First-principles data

Task: estimate the GGA-PBEsol result for RuCo2Si6 (Immm).
Answer: density of states within about 0.2 eV of the Fermi level 0.439 states/eV per atom

Task: estimate the GGA-PBEsol result for Fe2PtNi5 (P4/mmm) (-0.5% uniaxial strain along [001]).
Answer: density of states within about 0.2 eV of the Fermi level 0.807 states/eV per atom, spin polarisation near the Fermi level -60.35 %, largest spin moment on one atom 2.919 μB, energy relative to the unstrained cell 0.177 meV/atom and uniaxial stress, positive in tension -0.892 GPa

Task: estimate the GGA-PBE result for Fe₄CoNi (Amm2) (sheared by +1.5% between the [010] and [100] axes).
Answer: density of states within about 0.2 eV of the Fermi level 0.921 states/eV per atom, spin polarisation near the Fermi level -63.85 %, largest spin moment on one atom 2.744 μB, energy relative to the unstrained cell 0.994 meV/atom and shear stress 1.800 GPa

Task: estimate the GGA-PBE result for BaPd2As2 (C2/m) (on the lattice of BaNi2As2).
Answer: density of states within about 0.2 eV of the Fermi level 0.734 states/eV per atom